Simulation summary

Within PET-OMat-S (machine-learned potential), Ti2Rh4NiPd (Cmmm) (remark: without LO-TO splitting) is found to have a highest Γ-point phonon frequency of 243 cm⁻¹. Within HSE06, Ba2NiO3F (P4/nmm) (remark: without LO-TO splitting) is found to have a highest Γ-point phonon frequency of 510 cm⁻¹. Within MACE-MPA-0 (machine-learned potential), C4Ti5 (I4/m) (remark: without LO-TO splitting) is found to have a highest Γ-point phonon frequency of 681 cm⁻¹. B2InN4Sc (I-42m) was studied in PBEsol (remark: without LO-TO splitting), where its highest Γ-point phonon frequency equals 853 cm⁻¹. Within PET-OMat-S (machine-learned potential), Ti2Ta2CoAl7 (Imm2) (remark: without LO-TO splitting) is found to have a highest Γ-point phonon frequency of 374 cm⁻¹. Within MACE-MPA-0 (machine-learned potential), Al2CGa (P63/mmc) (remark: without LO-TO splitting) is found to have a highest Γ-point phonon frequency of 492 cm⁻¹. Within PET-OMat-S (machine-learned potential), Cs2GeClBr5 (I4mm) (remark: without LO-TO splitting) is found to have a highest Γ-point phonon frequency of 259 cm⁻¹. Co5Al4Pb (P4/mmm) was studied in PET-OMat-S (machine-learned potential) (remark: without LO-TO splitting), where its highest Γ-point phonon frequency equals 391 cm⁻¹. Within HSE06+D3(BJ), C16H22Br6F2As2Sn (P-1) (remark: without LO-TO splitting) is found to have a highest Γ-point phonon frequency of 3238 cm⁻¹. O6Sr2TaZr (Fm-3m) was studied in MACE-MPA-0 (machine-learned potential) (remark: without LO-TO splitting), where its highest Γ-point phonon frequency equals 727 cm⁻¹. Fe4LiSb4U (Cmmm) was studied in PBEsol (remark: without LO-TO splitting), where its highest Γ-point phonon frequency equals 262 cm⁻¹. As2K2Sn (Ibam) was studied in PBEsol (remark: without LO-TO splitting), where its highest Γ-point phonon frequency equals 231 cm⁻¹. Al3As2Sb (Immm) was studied in HSE06 (remark: without LO-TO splitting), where its highest Γ-point phonon frequency equals 295 cm⁻¹. AgAlScZn (F-43m) was studied in HSE12 (remark: without LO-TO splitting), where its highest Γ-point phonon frequency equals 241 cm⁻¹. YAlCu2O2Se2 (P4mm) was studied in MACE-MPA-0 (machine-learned potential) (remark: without LO-TO splitting), where its highest Γ-point phonon frequency equals 593 cm⁻¹. Within PBEsol, AgPtSr2 (R3m) (remark: without LO-TO splitting) is found to have a highest Γ-point phonon frequency of 174 cm⁻¹.